DFT results

Task: estimate the GGA-PBE result for the (11-20) rhombohedral HfZrCN surface (R3m, no. 160) (4.9 Å thick film) (remark: doubtful: it includes the strain energy of another functional's geometry).
Answer: surface energy 3.3 J/m2